Computed values

Crystal & Space group & Functional & Net moment [μB/atom] \\
\hline
tetragonal Hf$_{2}$Nb$_{3}$Ag & P4/mmm & r²SCAN & 0.00 \\
monoclinic PbCuScS$_{3}$ & P2$_{1}$/m & r²SCAN & 0.00 \\
PbGe3Se4 & P-6m2 & vdW-DF3-opt2 & 0.00 \\
trigonal Y$_{2}$GaI$_{2}$ & P$\bar{3}$m1 & optB86b-vdW & 0.00 \\